First-principles data

Q: What does GGA-PBE give for the (010) surface of TiVSi4 [Amm2] (5.2 Å film)?
A: The WF is 4.5 eV.

Task: estimate the GGA-PBEsol result for a (001)-oriented manganese disulphide surface [Fd-3m] (t_film = 9.3 Å).
Answer: WF 5.6 eV

Q: What does GGA-PBEsol give for Ti on the Bi site in a sheet of BiSbSe3 (1/4 substitution) (remark: doubtful)?
A: The WF is 4.4 eV.

Task: estimate the r²SCAN result for the (001) surface of cubic CoSe2 [Pa-3] (11.7 Å film) (remark: doubtful).
Answer: WF 4.7 eV